Calculations on CuCd<sub>2</sub>GaSe<sub>4</sub> (space group I-42m) with r²SCAN and r²SCAN+rVV10 yield a highest infrared-active longitudinal optical mode frequency of 250 1/cm. With r²SCAN and r²SCAN+rVV10, we obtain for In<sub>2</sub>SeS (space group P3m1) (remark: signs depend on the cell's orientation) a Pockels coefficient r<sub>33</sub> of -12.7 pm/V, a Pockels coefficient r<sub>51</sub> of -2.43 pm/V, a Pockels coefficient r<sub>22</sub> of -1.48 pm/V and a Pockels coefficient r<sub>13</sub> of 1.05 pm/V. With r²SCAN+U, we obtain for ZnNi<sub>3</sub>O<sub>7</sub> (space group R-3) an rms vibrational amplitude of zinc in the c direction at 298 K of 0.079 angstrom, a √⟨u_⊥c²⟩ of Zn at 298 K of 0.079 angstrom, an rms vibrational amplitude of nickel in the c direction at 298 K of 0.074 angstrom, a √⟨u_⊥c²⟩ of Ni at 298 K of 0.054 angstrom, an rms vibrational amplitude of oxygen in the c direction at 298 K of 0.084 angstrom and a √⟨u_⊥c²⟩ of O at 298 K of 0.071 angstrom. With r²SCAN+rVV10, we obtain for Nd<sub>4</sub>S<sub>3</sub>Br<sub>6</sub> (space group C2/c) (300 K) a frequency at which the normalised accumulated lattice thermal conductivity reaches 50% of 54 1/cm and a frequency at which the normalised accumulated lattice thermal conductivity reaches 90% of 229 1/cm. Calculations on Si (space group C2/m) with r2SCAN meta-GGA yield a lattice vibrational free energy at 50 K of 61 meV atom⁻¹, a lattice vibrational free energy at 100 K of 60 meV atom⁻¹, a lattice vibrational free energy at 200 K of 52 meV atom⁻¹, a lattice vibrational free energy at 298 K of 36 meV atom⁻¹, a lattice vibrational free energy at 600 K of -51 meV atom⁻¹ and a lattice vibrational free energy at 1000 K of -222 meV atom⁻¹. With r²SCAN + SOC, we obtain for CuInZrSe<sub>2</sub>S (space group Cmcm) (remark: The undoped crystal's own electrons and holes change the coefficient by 10 μV/K or more up to 10¹⁸ per cm³ at 600 K and up to 10¹⁹ at 900 K, and the second set's often at heavier doping and lower temperature too. Those values hang on the gap, and on giving electrons and holes the same relaxation time. r2SCAN usually makes a gap too narrow. HSE06 gives these bands a gap of 0.79 eV) an intrinsic σ/τ at 300 K of 0.00039 ×10¹⁸ per Ω m s, an intrinsic σ/τ at 600 K of 0.083 ×10¹⁸ per Ω m s and an intrinsic σ/τ at 900 K of 0.66 ×10¹⁸ per Ω m s. Calculations on Na<sub>4</sub>P<sub>2</sub>S<sub>6</sub> (space group C2/m) (300 K) with r2SCAN meta-GGA yield a lattice contribution to the thermal conductivity along a within one grain of size 100 nm of 1.0 W/m-K, a lattice contribution to the thermal conductivity along b within one grain of size 100 nm of 1.3 W/m-K and a c-axis lattice thermal conductivity of a single 100 nm grain of 1.2 W/m-K. Calculations on Fe3Ge2O8 (space group P21/c) (at 300 K) with r²SCAN+U yield a frequency at which the normalised accumulated lattice thermal conductivity reaches 50% of 57 1/cm and a frequency at which the normalised accumulated lattice thermal conductivity reaches 90% of 118 1/cm.